Simulation summary

Calculations on initially bare Ir(111), after adsorbing 11.8 I per nm² (0.76 nm² cell) with r2SCAN+rVV10 (remark: a rebuilt layer, which a real surface needn't reach; from a provisional projection) yield an initial-state average ICOHP of the back bonds to Ir left unbroken, for surface Ir that gains 1 added I neighbors of -1.53 eV and a ⟨ICOHP⟩ of intact Ir–Ir backbonds, after modification, surface Ir with 1 added I of -1.52 eV.